Calculated properties

Within G0W0@r2SCAN + r2SCAN relaxation energies, the $\mathrm{Ti_{i}}$ defect in rhombohedral AlLaO$_3$ (space group R$\bar{3}$c) (remark: a lower state may be missing; the guest may have taken a host atom's site; less sure for a partly filled d or f shell; r2SCAN misplaces the host's 4f levels; the host's gap may be too narrow; not converged with the cell's size; not checked against measurements) is found to have a transition level (4+/2+) above E$_v$ of 3.24 eV.
Within ωB97M(2)//PBE0-D3(BJ), the gas-phase reaction Zr(NMe2)3(OtBu) → Zr(NMe2)3 + OtBu (remark: not checked against measurements) is found to have an enthalpy of bond dissociation at 298 K of 498.8 kJ/mol.
Within HSE06, the $\mathrm{Nb_{Sn}}$ defect in α-SnO (remark: an unsure finite-size correction; less sure for a partly filled d or f shell; a charge may not be stable; this method missed its lab check) is found to have a double donor level (2+/+) above E$_v$ of 0.20 eV and a double donor level (2+/+) below E$_c$ of 0.15 eV.
Within transition-state theory with Eckart tunneling on PW6B95-D3(BJ)//ωB97X-D3(BJ), the gas-phase ligand exchange Rh(cod)Cp + AlH3 → RhH(cod) + AlH2Cp (cod: 1,5-cyclooctadiene) (remark: not checked against measurements; in ωB97M-V at 300 °C it's limited by the products' separation, so only an upper bound; one step's saddle wasn't found in DFT) is found to have a decadic logarithm of the reaction rate constant in cm³ per molecule per second at 100 °C in the high-pressure limit of -23.0, a decadic logarithm of the reaction rate constant in cm³ per molecule per second at 200 °C in the high-pressure limit of -19.6, a decadic logarithm of the reaction rate constant in cm³ per molecule per second at 300 °C in the high-pressure limit of -17.4 and a decadic logarithm of the reaction rate constant in cm³ per molecule per second at 400 °C in the high-pressure limit of -15.8.